Computed values

reaction RuO(hfac)* → Ru(hfac)* + O* on Ru(0001), hfac: hexafluoroacetylacetonate / rev-vdW-DF2 / breaking Ru-O bond distance at the TS: 2.98 Å / modulus of the imaginary harmonic frequency of the transition structure on a rigid slab: 55 cm-1 / net QTAIM charge on the adsorbate in the transition state: -1.82 e / E_ZPE(TS) − E_ZPE(IS): -0.02 eV